First-principles data

A sheet of CuSnO2 (P4mm) (1 layer) was studied in DFT-r2SCAN (remark: doubtful), where its work function equals 5.05 eV.